Simulation summary

trifluoroacetylacetone (enol) adsorbed on bare cubic TaN(100), distorted, 0.65 intact molecules per nm² | r²SCAN+rVV10 (remark: the thin slab distorts; the surface is metastable, as it has a lower form) | shortest interfacial C-Ta bond, adsorbate C to substrate Ta: 2.33 Å | shortest interfacial O-Ta bond, adsorbate O to substrate Ta: 2.09 Å | largest change in C–O bond distance upon adsorption: 0.192 Å | largest C-C bond length change upon adsorption: 0.140 Å | largest change in O–H bond distance upon adsorption: -0.048 Å